DFT results

| Compound | Symmetry | Case | Theory | Remark | Result |
|---|---|---|---|---|---|
| PtPdGeSi (010) surface | P21/m | 5.4 Å film | DFT (r2SCAN) | - | work function 4.7 eV |
| InSbTe3 | R3m | free-standing 2D crystal, 3 layers | DFT (LDA) | doubtful | density of states within about 0.2 eV of the Fermi level 0.169 states/eV per atom |